Simulation summary

r2SCAN+rVV10 run on Pt(111), with a quarter layer of O in fcc hollows (2×2), surface Pt atom (bonded to O and 9 Pt, and to C of the adsorbate; 0.8 Å below the adsorbate-free surface's top heavy atom) beside the adsorbed product of the step RuCp2 → Ru(C5H5)* + C5H5*, coverage 0.94 per nm² (remark: the program warned about the relaxation's electronic state; the product may have lower forms) finished: internuclear distance of the platinum-oxygen bond = 2.06 Å, minimum Pt–Pt bond length = 2.60 Å, max. Pt-Pt bond distance = 3.10 Å, interatomic distance of the Pt-C bond (substrate to adsorbate) = 2.17 Å
DFT-r2SCAN run on AlAs (F-43m) with C on 6.25% of the Al sites (1.4×10²¹ cm⁻³), periodic array of neutral dopants, at the undoped r2SCAN lattice, no spin-orbit coupling (remark: not checked against measurements) finished: CB group velocity divided by that of the pristine host, corrected for supercell folding and taken at the level one electron per impurity atom would reach = 0.94, conduction-band unfolding weight at the nominal Fermi energy for one electron per impurity = 64 %, C character of the conduction band at the Fermi level corresponding to one electron per dopant = 17 %, contribution of the replaced host atom to the conduction band before doping, at the Fermi level for one electron per dopant = 4.0 %
r2SCAN+rVV10 run on ZrO2(-111) (monoclinic phase, bare surface), etch step *OH + *OH → *O + H2O(g) (H2O forming from OH and a neighbouring OH; once the site has reacted with 2 HF), lateral cell area of 1.33 nm² (remark: not checked against measurements; the initial surface may have a lower form) finished: energy change of reaction through to fully separated products = 2.86 eV, energy of reaction to the adsorbed products, desorption energy not included = 1.02 eV
rev-vdW-DF2//r2SCAN+rVV10 run on α-cristobalite SiO2(101) slab with 4.9 single Si–OH groups per square nanometer of surface, reaction O-GeI3* + H → O-GeI2* + HI (ligand's removal by a hydrogen atom; following O-H* + GeI4 → O-GeI3* + HI; the grafted Ge is bonded to one O of the surface), periodic cell with a 1.63 nm² cross section (remark: not checked against measurements) finished: ΔE from infinitely separated reactants to infinitely separated products = -0.84 eV, ΔE (separated reactants → adsorbed products, before desorption) = -1.19 eV, desorption energy of the gaseous byproduct = 0.35 eV
HSE06 on r2SCAN geometries run on Si (space group Fd-3m), Pd interstitial at the perfect 60° dislocation, Burgers vector 1/2⟨110⟩, line along ⟨110⟩, glide plane (111), core structure: glide set, with a 5/7 ring and its core atoms paired along the line, one defect per 15.4 Å of line (remark: the same calculation in r2SCAN missed its lab check) finished: E_b to the dislocation (q = 0, E_b > 0 attractive) = 0.96 eV
RPBE//rev-vdW-DF2 run on Me-amd loss from adsorbed Al(Me-amd)Cl2 on Al-terminated Ni2Al3(10-11), giving adsorbed AlCl2 and adsorbed Me-amd, Me-amd: N,N'-dimethylacetamidinate (remark: this method puts whole depositions too far uphill) finished: energy of reaction with all species adsorbed separately = -0.58 eV
DD-r2SCAN run on 3C-SiC, carbon on the silicon site paired with carbon on the silicon site, ground-state structure at each charge state q (remark: not checked against measurements) finished: lowest principal elastic dipole moment at charge +1 and E_F = E_v (positive sign: defect expands the lattice) = -29.3 eV, P_2 (principal elastic dipole components ordered P_1 ≤ P_2 ≤ P_3, positive = expansive), q = +1, E_F = E_VBM = -28.4 eV, highest principal component of the elastic dipole tensor, P_max (charge state +1, Fermi level at the valence band maximum, positive for expansion of the host) = -10.2 eV
DFT-HSE06 run on anatase (TiO2), bismuth-on-titanium substitution, charge 0, spin 1/2, about D2d symmetry, nucleus: O with 2 Ti at 1.89 to 1.96 Å and 1 Bi at 2.11 Å, 2.11 Å from the atom with the most spin, mean of 4 alike (remark: this charge is never the stable one) finished: ¹⁷O A-tensor eigenvalue of smallest magnitude = -47.6 MHz, intermediate-magnitude principal value of the ¹⁷O hyperfine tensor = -48.0 MHz, ¹⁷O principal hyperfine coupling constant (largest in magnitude) = -87.6 MHz, core-polarization contribution to the ¹⁷O isotropic hyperfine coupling constant = 10.4 MHz
CCSD(T)//ωB97X-D3(BJ) run on gas-phase reaction Sn(CH3)3Cl + HCl → Sn(CH3)2Cl2 + CH4 finished: ΔH_rxn at 298 K = -107.8 kJ/mol
DFT-r2SCAN run on HfO2:(Sr,Nb) in the polar Pca2₁ phase, on 6.25% and 12.5% of cation sites respectively, stress-free boundary conditions, one quasirandom Hf26Nb4Sr2O64 simulation cell, whole-cell polarization switching that swaps polar and spacer layers (remark: not checked against measurements) finished: energy barrier to polarisation reversal, ΔE_b = 29.6 meV per formula unit, energy of the switched state relative to the initial state, with the dopant sites unchanged = 5.4 meV per formula unit, ½ΔP on switching, c-axis component = 48.5 μC/cm2
RPBE run on interfacial Mo in coherently matched Ir(111)/Ru(0001), area per solute 0.77 nm², surface cell ratio 1:1, relative rotation 0°, residual Ru strain 0.5% / 0.5% (remark: the same calculation in r2SCAN missed its lab check; an idealized interface, with no sites tried inside the Ru; the conductor would break within itself first) finished: Rice-Wang ΔW_sep per solute, solute retained on the cleaved Ir surface (< 0 embrittling) = -0.45 eV
DFT-PBEsol run on Ag (space group Fm-3m), stretched along [211], otherwise unconstrained (remark: past the first instability in r2SCAN) finished: true tensile stress at 10% strain = 6.91 GPa, true tensile stress at 12.5% strain = 7.61 GPa, true tensile stress at 15% strain = 7.98 GPa, true tensile stress at 17.5% strain = 8.07 GPa, true tensile stress at 20% strain = 7.97 GPa, true tensile stress at 22.5% strain = 7.66 GPa
RPBE on r2SCAN geometries run on hafnium carbide (HfC) (space group Fm-3m), silicon diffusion by exchange with a vacancy, substitutional on the C site, paired with V_C (remark: not checked against measurements; activation energies built on it missed their lab check) finished: activation energy for migration in three dimensions = 2.81 eV, E_saddle,max (solute hops) − E_min (solute–vacancy pair) = 2.79 eV
r2SCAN+rVV10 run on Pd(111) slab, initially bare, with F surface coverage of 11.4 atoms per square nanometre, reaction HF(g) → F(surface) + 1/2 H2(g), lateral cell area of 0.79 nm² (remark: this method missed its lab check; a rebuilt layer, which a real surface needn't reach; its electronic state is in doubt; r2SCAN+rVV10's magnetism here may be an artefact) finished: mean ΔE_rxn from zero up to this coverage = 0.53 eV
r2SCAN+rVV10 run on bilayer of GaSe-type Ga2SSe (S-Ga-Ga-Se from the bottom) with its upper layer shifted 5/12 of the cell's long diagonal from AbbA AccA stacking, sites lettered from the bottom, anions in capitals, AbbA BaaB is at 1/3 (remark: not checked against measurements) finished: energy difference from the AbbA BaaB stacking = 7.49 meV per unit cell, perpendicular distance between facing atomic planes of neighbouring layers = 3.330 Å, electrostatic potential offset between vacuum plateaus (top minus bottom) = 426.1 mV
B3LYP-D4/C-PCM run on third intermediate in the aqueous cleavage of the Si-H bond of SiH(NH2)2-H (a cluster model of hydrogen-rich nitride or polysilazane) by water, 3 further explicit waters, in pure water, associative path; at this point: adduct finished: silicon–hydrogen separation along the bond to the leaving group = 1.487 Å, Si-O bond length (entering group) = 1.611 Å, entering group–reaction centre–leaving group bond angle = 122 deg
HSE06 ΔSCF run on SiO2 layer on the (111) surface of silicon, O atom (bonded to 2 Si at 1.63 to 1.64 Å with an angle of 150°; 0.0 Å from the defect's centre; 4.2 Å into the amorphous SiO2 from the interface) at an O dangling bond (backed by one Si) (charge +1; 4.2 Å into the amorphous SiO2 from the interface) in a stack (remark: atoms' shifts narrowly missed their lab check; one small model of the interface; atoms move off their sites; the defect has rebonded away from its first site; not converged with the cell's size) finished: O 1s chemical shift from the average binding energy in the bulk-like region of the amorphous SiO2 in the absence of the defect = 0.13 eV
RPBE//rev-vdW-DF2 run on CH3NCH adsorbate on the Al/Ru-terminated RuAl(110) facet (remark: the same calculation in rev-vdW-DF2 missed its lab check) finished: energy of formation from CH4(g), NH3(g) and H2(g) = 2.43 eV
HISS run on interstitial O near the interface of Al2O3 on As-terminated In0.5Ga0.5As(001), 8.6 Å into the In0.5Ga0.5As from interface 1, the upper As-terminated (001) face of In0.5Ga0.5As against Al2O3, bonded to 1 As + 1 Ga at charge 0, bonded to 2 Ga + 2 In at charge -2, Fermi level at the VBM of In0.5Ga0.5As, against O2 molecules (remark: one site in one model; its depth differs with its charge; not checked against measurements) finished: E_f (q = -2) = 1.46 eV
LAK on r2SCAN geometries run on amorphous In-Ga-Zn oxide (In:Ga:Zn = 5:1:6), O atom (bonded to 3 In and 1 Zn; 3.06 Å from the defect) at an O vacancy holding one H (charge -1; as H on metal; the missing O was bonded to 2 In and 2 Zn; nearest metals Zn at 1.8 Å, In at 1.9 Å, In at 1.9 Å, Zn at 2.5 Å and Zn at 3.1 Å) (remark: such values missed their lab check; a learned potential made the glass; the structure isn't a minimum in HSE06; metals trap two of the electrons, and in HSE06 such forms are almost never as stable as charge +1) finished: ¹⁷O quadrupolar coupling constant C_Q = -1.78 MHz
DFT-r2SCAN run on amorphous Ga-Zn oxide (Ga:Zn = 5:1), Ga atom (bonded to 4 O; 3.74 Å from the defect) at interstitial H (charge -1; as H on metal; nearest metals Zn at 1.7 Å, Ga at 1.7 Å, Zn at 2.8 Å, Ga at 3.1 Å and Ga at 3.1 Å) (remark: such values missed their lab check; a learned potential made the glass; usually not the lowest form at this charge) finished: C_Q(⁷¹Ga) = 9.8 MHz, electric field gradient asymmetry parameter = 0.74
DFT-r2SCAN run on amorphous ternary oxide containing gallium and zinc in a mole ratio of 1 to 1, O atom (bonded to 2 Ga and 2 Zn; 3.75 Å from the defect) at interstitial H (charge -1; as a hydroxyl; nearest metals Zn at 2.2 Å, Zn at 2.4 Å, Ga at 2.5 Å, Ga at 3.0 Å and Ga at 3.0 Å) (remark: such values missed their lab check; a learned potential made the glass; metals trap two of the electrons; includes a lasting rearrangement of the glass; the sign means little, as η is near 1) finished: ¹⁷O quadrupolar coupling constant C_Q = -1.98 MHz, electric field gradient asymmetry parameter = 0.97
DFT-r2SCAN run on wurtzite ZnO (space group P63mc), silver-on-zinc substitution paired with a tin-on-zinc substitution, ground-state structure at each charge state q (remark: one charge would lose its carrier to a band; not checked against measurements) finished: ε(2+/+) − E_v = -0.16 eV, pressure coefficient of ε(+2/+1) − E_V = -11 meV/GPa, ∂(E_CBM − ε(+2/+1))/∂P = 21 meV/GPa
r2SCAN ΔSCF on r2SCAN+rVV10 geometries run on (2×1)-reconstructed Ge(100) surface with one Ge–OH and one Ge–H per dimer, all Ge–OH on the same side of the row, Hf atom (in C11H24HfN3; bonded to 3 N and 5 C, and to O of the surface) of reacted HfCp(NMe2)3 (turned into C11H24HfN3 (with H from the slab, on O)), adsorbed at a surface density of 0.78 × 10¹⁴ per cm² (remark: not checked against measurements; other products may be lower; less sure for a transition metal in a compound) finished: binding-energy shift of the Hf 4f7/2 photoemission line relative to the Hf site bonded to 3 N and 5 C in the gas-phase HfCp(NMe2)3 precursor = -0.27 eV, initial-state part of the Hf 4f7/2 shift (relative to Hf bonded to 3 N and 5 C in gaseous HfCp(NMe2)3) = 0.88 eV, final-state (screening) part of the Hf 4f7/2 shift (relative to Hf bonded to 3 N and 5 C in gaseous HfCp(NMe2)3) = -1.15 eV
DFT-HSE06 run on alpha-Al2O3 (space group R-3c), C on Al's site next to C on Al's site, charge +3, spin 1/2, about C1 symmetry, nucleus: O with 3 Al at 1.89 to 1.99 Å, with the most spin finished: ¹⁷O A-tensor eigenvalue of smallest magnitude = 67.6 MHz, intermediate-magnitude principal value of the ¹⁷O hyperfine tensor = 68.0 MHz, ¹⁷O principal hyperfine coupling constant (largest in magnitude) = -296 MHz, core-polarization contribution to the ¹⁷O isotropic hyperfine coupling constant = 102 MHz
optB88-vdW//rev-vdW-DF2 run on the reaction NH3* → NH2* + H* on Ir(211) precovered with 1.6 (Cp) per nm², 1.82 nm² cell (remark: the same calculation in rev-vdW-DF2 missed its lab check on clean surfaces' barriers) finished: reaction barrier measured from the adsorbed reactant = 0.98 eV, reverse barrier referenced to the products adsorbed separately = 1.63 eV
PBEsol on r2SCAN geometries run on iridium silicide (IrSi) (space group Pnma), iron-on-silicon substitution (remark: not checked against measurements) finished: Fe impurity formation energy, referenced to bulk Fe and bulk Si = 2.80 eV
r2SCAN+rVV10 run on a shorted capacitor of wurtzite Al0.67Sc0.33N (0001) between Mo(110) electrodes, 8 cation planes thick, ordered alloy with zigzag chains of the rarer cation, bcc Mo strained to fit the film, abrupt single-domain model, with 1/3 N removed for each outermost cation at its top interface, polarized toward the top interface, planes counted from the interface that the polarization points away from (remark: not checked against measurements) finished: out-of-plane polar offset Δz(cation–anion) at cation plane 1 = 0.53 Å, out-of-plane polar offset Δz(cation–anion) at cation plane 2 = 0.50 Å, out-of-plane polar offset Δz(cation–anion) at cation plane 3 = 0.51 Å, out-of-plane polar offset Δz(cation–anion) at cation plane 4 = 0.51 Å, out-of-plane polar offset Δz(cation–anion) at cation plane 5 = 0.51 Å, out-of-plane polar offset Δz(cation–anion) at cation plane 6 = 0.51 Å
PBEsol ΔSCF on r2SCAN geometries run on β-Ga2O3 (space group C2/m), Al on Ga's site next to Hf on Ga's site, charge +1, on the Ga site with 6 O at 1.94 to 2.07 Å, atom: Hf with 6 O at 2.01 to 2.16 Å, part of the defect (remark: such values missed their lab check, which had only other elements; the frozen core may make Hf's shifts 10 to 20% too large) finished: Hf 4f core-level binding energy shift relative to substitutional Hf on the Ga site in charge state +1 = 0.03 eV
DFT-r2SCAN run on tantalum carbide (TaC) (space group Fm-3m), osmium-on-tantalum substitution finished: Bader charge on Os = 0.76 e, μ(Os) = 0 Bohr magnetons, Ω_rel = -1.4 Å³, shortest Os-C interatomic distance = 2.18 Å
LAK on r2SCAN geometries run on amorphous phase of In-Ga-Zn-O with 3:2:1 cation stoichiometry, O atom (bonded to 1 Ga and 2 Zn; 2.97 Å from the defect) at an O vacancy (charge 0; the missing O was bonded to 1 Ga and 3 Zn; nearest metals Zn at 1.6 Å, Ga at 1.7 Å, Zn at 2.3 Å, Zn at 2.5 Å and In at 3.2 Å) (remark: such values missed their lab check; a learned potential made the glass) finished: ¹⁷O quadrupolar coupling constant C_Q = 4.34 MHz
LAK on r2SCAN geometries run on amorphous In-Ga oxide (In:Ga = 1:5), O atom (bonded to 1 In and 2 Ga; 3.37 Å from the defect) at an O vacancy (charge +2; the missing O was bonded to 3 Ga; nearest metals Ga at 2.2 Å, Ga at 2.3 Å, Ga at 2.3 Å, Ga at 3.4 Å and In at 3.4 Å) (remark: such values missed their lab check; a learned potential made the glass; the sign means little, as η is near 1) finished: ¹⁷O quadrupolar coupling constant C_Q = -5.22 MHz